First-principles data

[LDA] Ga4CdMgO8 [F-43m], neutral antisite Cd on the Ga sublattice, 28-atom cell, from the pure elements (remark: doubtful: it includes the strain energy of another functional's geometry): energy of formation = 4.05 eV
[SCAN] TiZrHfN3 [Imm2], neutral Zr monovacancy, 30-atom cell, from the pure elements (remark: doubtful: it includes the strain energy of another functional's geometry): energy of formation = 2.25 eV
[PBEsol] CuP2 [P2_1/c], neutral P monovacancy (4-fold site), 24-atom cell, P-rich: energy of formation = 2.44 eV
[PBE] Bi3GaSc2 [P-6m2], neutral Bi monovacancy (7-fold site), 24-atom cell, from the pure elements: energy of formation = 0.93 eV
[optB86b-vdW] AlGa2N3 [Imm2], neutral Al monovacancy, 30-atom cell, from the pure elements (remark: doubtful: it includes the strain energy of another functional's geometry): energy of formation = 9.40 eV
[PBE] 2H-TaSe2 [P6_3/mmc], neutral O interstitial, 24-atom cell, Ta-rich (remark: doubtful: it includes the strain energy of another functional's geometry): energy of formation = -1.04 eV
[PBE] Mo3WS6Se2 [P3m1], neutral Mo monovacancy (site 3 of 3), 36-atom cell, from the pure elements (remark: doubtful: it includes the strain energy of another functional's geometry): energy of formation = 5.44 eV
[PBEsol] Mo3KSe3 [P6_3/m], neutral Mo monovacancy, 28-atom cell, from the pure elements (remark: doubtful): energy of formation = 2.29 eV
[revPBE] AlGaIn2O6 [R3], neutral Li interstitial, 40-atom cell, from the pure elements (remark: doubtful: it includes the strain energy of another functional's geometry): energy of formation = 0.73 eV
[optB88-vdW] NbMoS2Se2 [P-6m2], neutral S-on-Se antisite, 24-atom cell, from the pure elements (remark: doubtful: it includes the strain energy of another functional's geometry): energy of formation = -0.70 eV
[PBE] SnSb2Te4, neutral Sb-on-Sn antisite in a sheet, 28-atom cell, from the pure elements: energy of formation = 0.91 eV
[PBE] ZrSnC2 [P3m1], neutral Zr vacancy (site 3 of 4), 48-atom cell, from the pure elements: energy of formation = 8.02 eV
[vdW-DF-cx] W4S3Se5 [P3m1], neutral W monovacancy (site 2 of 4), 36-atom cell, from the pure elements (remark: doubtful: it includes the strain energy of another functional's geometry): energy of formation = 5.06 eV
[LDA] Ge3Si3N8 [R3], neutral Ge interstitial, 28-atom cell, from the pure elements (remark: doubtful: it includes the strain energy of another functional's geometry): energy of formation = 7.45 eV
[PBE] CaF2 [I4/mmm], neutral F interstitial, under +1.5% of biaxial strain in the (001) plane, 24-atom cell, Ca-rich (remark: doubtful: it includes the strain energy of another functional's geometry): energy of formation = 7.06 eV
[SevenNet-l3i5 (machine-learned potential)] 6H-ZnS, neutral S monovacancy (site 3 of 3), 36-atom cell, Zn-rich: energy of formation = 2.48 eV
[PBEsol] Hf3ZrO8 [Pmm2], neutral Hf vacancy (site 2 of 2), 24-atom cell, from the pure elements: energy of formation = 17.11 eV
[LDA] 2H-MoSe2 [P63/mmc], neutral H interstitial, 24-atom cell, Se-rich (remark: doubtful: it includes the strain energy of another functional's geometry): energy of formation = 0.84 eV
[PBEsol] HfZrO4 [P-4m2], neutral O vacancy (next to 2 Zr), 24-atom cell, from the pure elements: energy of formation = 6.06 eV
[PBE+D3(BJ)] Cu2O [Pn-3m], neutral O monovacancy, 24-atom cell, O-rich (remark: doubtful: it includes the strain energy of another functional's geometry): energy of formation = 1.16 eV
[PBE] Bi2Sb2Se3Te3, neutral Te monovacancy (next to 3 Sb) in a sheet, 20-atom cell, from the pure elements: energy of formation = 1.17 eV
[PET-OMat-S (machine-learned potential)] In2AsSb [R3m], neutral In monovacancy (next to 3 As and 1 Sb), 32-atom cell, from the pure elements: energy of formation = 2.65 eV
[PBEsol] GaInO3 [R-3], neutral O interstitial, 40-atom cell, from the pure elements: energy of formation = 2.07 eV
[PBEsol] MoW4S5Se5 [Cm], neutral antisite Se on the S sublattice (site 4 of 5), 30-atom cell, from the pure elements (remark: doubtful: it includes the strain energy of another functional's geometry): energy of formation = 0.68 eV